Computed values

crystal  symmetry  theory  result
orthorhombic Lu3Cu4Ge4  Immm  DFT (r2SCAN)  Bader partial charge averaged over Lu sites 1.63 e; Bader partial charge averaged over Cu sites -0.25 e; Bader partial charge averaged over Ge sites -0.97 e
monoclinic C5H5F3N2O3  P21/c  r2SCAN+rVV10  Bader partial charge averaged over C sites 1.19 e; Bader partial charge averaged over H sites 0.50 e; Bader partial charge averaged over O sites -1.25 e; Bader partial charge averaged over N sites -1.34 e; Bader partial charge averaged over F sites -0.67 e
trigonal KYCu2Sb2  P-3m1  r2SCAN+rVV10  Bader partial charge averaged over K sites 0.77 e; Bader partial charge averaged over Y sites 1.74 e; Bader partial charge averaged over Cu sites -0.30 e; Bader partial charge averaged over Sb sites -0.96 e
tetragonal HgBeTe2  I-42d  r2SCAN+rVV10  Bader partial charge averaged over Hg sites 0.17 e; Bader partial charge averaged over Be sites 1.55 e; Bader partial charge averaged over Te sites -0.86 e
Ba9PdPt3  P21/m  DFT (r2SCAN)  Bader partial charge averaged over Ba sites 0.84 e; Bader partial charge averaged over Pd sites -1.74 e; Bader partial charge averaged over Pt sites -1.95 e
monoclinic Cs6SI2Br2  C2/m  r2SCAN+rVV10  Bader partial charge averaged over Cs sites 0.80 e; Bader partial charge averaged over S sites -1.49 e; Bader partial charge averaged over I sites -0.83 e; Bader partial charge averaged over Br sites -0.84 e
cubic YZrIr4  F-43m  DFT (r2SCAN)  Bader partial charge averaged over Y sites 1.72 e; Bader partial charge averaged over Zr sites 1.73 e; Bader partial charge averaged over Ir sites -0.86 e
cubic BaCuGe  P213  DFT (r2SCAN)  Bader partial charge averaged over Ba sites 1.20 e; Bader partial charge averaged over Cu sites -0.37 e; Bader partial charge averaged over Ge sites -0.83 e